Ti-doped Σ9 (114)[11̄0] symmetric tilt grain boundary in bcc Mo (Mo-site substitution, d = 2.1 Å from the GB plane, GB area per solute 0.84 nm²) was studied in r2SCAN (remark: this method missed its lab check), where its ΔE_seg (bulk Mo substitutional reference, negative = exothermic segregation) equals 0.21 eV.